Task: estimate the RPBE result for the (10-10) Hf4 N3 Si1 surface in P6$_{3}$/mmc.
Answer: N adsorption energy (RPBE) -1.40 eV

Q: What does HSE06 hybrid DFT give for α-niobium(IV) oxide in I4$_{1}$/a?
A: The calculated smallest valence-to-conduction band separation at the same k-point is 1.64 eV.